Simulation summary

Crystal; Symmetry; Method; Result
Ca1 Sn5; Cmmm, No. 65; r2SCAN meta-GGA; "free-carrier plasma frequency 5.91 eV; Fermi velocity vF (rms) 9.01 ×10⁵ m/s; ρλ 13.8 ×10⁻¹⁶ Ω m²; minimum plasma frequency 5.27 eV; highest plasma frequency ωp in any direction 6.21 eV; ρ × λ (best axis) 12.4 ×10⁻¹⁶ Ω m²"
Cu2 Pd6 Sn1; C2/m, No. 12; r2SCAN meta-GGA; "free-carrier plasma frequency 4.30 eV; Fermi velocity vF (rms) 5.13 ×10⁵ m/s; ρλ 15.3 ×10⁻¹⁶ Ω m²; minimum plasma frequency 3.67 eV; highest plasma frequency ωp in any direction 5.16 eV; ρ × λ (best axis) 11.0 ×10⁻¹⁶ Ω m²"
Ca1 Sb5 Sc4; Immm, No. 71; r2SCAN+rVV10; "free-carrier plasma frequency 2.68 eV; Fermi velocity vF (rms) 5.61 ×10⁵ m/s; ρλ 40.7 ×10⁻¹⁶ Ω m²; minimum plasma frequency 1.94 eV; highest plasma frequency ωp in any direction 3.06 eV; ρ × λ (best axis) 31.8 ×10⁻¹⁶ Ω m²"
H6 Ni2 Pa1; P6/mmm, No. 191; r2SCAN meta-GGA; "free-carrier plasma frequency 2.91 eV; Fermi velocity vF (rms) 3.53 ×10⁵ m/s; ρλ 23.0 ×10⁻¹⁶ Ω m²; minimum plasma frequency 2.55 eV; highest plasma frequency ωp in any direction 3.52 eV; ρ × λ (best axis) 14.0 ×10⁻¹⁶ Ω m²"
Al1 In4 Zr5; P4/mmm, No. 123; r2SCAN meta-GGA; "free-carrier plasma frequency 4.45 eV; Fermi velocity vF (rms) 5.44 ×10⁵ m/s; ρλ 14.1 ×10⁻¹⁶ Ω m²; minimum plasma frequency 2.52 eV; highest plasma frequency ωp in any direction 5.16 eV; ρ × λ (best axis) 10.4 ×10⁻¹⁶ Ω m²"
Al7 La2 Zn1; P-4m2, No. 115; r2SCAN meta-GGA; "free-carrier plasma frequency 4.36 eV; Fermi velocity vF (rms) 5.74 ×10⁵ m/s; ρλ 16.2 ×10⁻¹⁶ Ω m²; minimum plasma frequency 4.30 eV; highest plasma frequency ωp in any direction 4.48 eV; ρ × λ (best axis) 14.5 ×10⁻¹⁶ Ω m²"
Sr2Sn3; Immm; r2SCAN meta-GGA; "free-carrier plasma frequency 4.90 eV; Fermi velocity vF (rms) 8.18 ×10⁵ m/s; ρλ 17.8 ×10⁻¹⁶ Ω m²; minimum plasma frequency 1.52 eV; highest plasma frequency ωp in any direction 7.26 eV; ρ × λ (best axis) 8.91 ×10⁻¹⁶ Ω m²"
B2 Fe5 Nb1 Zr2; P4/mbm, No. 127; r2SCAN meta-GGA; "free-carrier plasma frequency 2.56 eV; Fermi velocity vF (rms) 2.90 ×10⁵ m/s; ρλ 23.9 ×10⁻¹⁶ Ω m²"
Au1 Ca1 Ga1 Mg1; Cmc21, No. 36; r2SCAN meta-GGA; "free-carrier plasma frequency 4.37 eV; Fermi velocity vF (rms) 6.44 ×10⁵ m/s; ρλ 17.5 ×10⁻¹⁶ Ω m²; minimum plasma frequency 3.59 eV; highest plasma frequency ωp in any direction 5.01 eV; ρ × λ (best axis) 13.8 ×10⁻¹⁶ Ω m²"
Au9 Mg2; C2/m, No. 12; r2SCAN meta-GGA; "free-carrier plasma frequency 6.51 eV; Fermi velocity vF (rms) 10.7 ×10⁵ m/s; ρλ 13.0 ×10⁻¹⁶ Ω m²; minimum plasma frequency 6.09 eV; highest plasma frequency ωp in any direction 6.73 eV; ρ × λ (best axis) 12.0 ×10⁻¹⁶ Ω m²"
Ga2 Ru1 Sc5; Pbam, No. 55; r2SCAN meta-GGA; "free-carrier plasma frequency 2.34 eV; Fermi velocity vF (rms) 2.52 ×10⁵ m/s; ρλ 24.4 ×10⁻¹⁶ Ω m²; minimum plasma frequency 2.18 eV; highest plasma frequency ωp in any direction 2.54 eV; ρ × λ (best axis) 21.4 ×10⁻¹⁶ Ω m²"
As1 Ba2 Rh4 Sb3; P-4m2, No. 115; r2SCAN meta-GGA; "free-carrier plasma frequency 3.78 eV; Fermi velocity vF (rms) 4.82 ×10⁵ m/s; ρλ 17.6 ×10⁻¹⁶ Ω m²; minimum plasma frequency 2.24 eV; highest plasma frequency ωp in any direction 4.35 eV; ρ × λ (best axis) 13.2 ×10⁻¹⁶ Ω m²"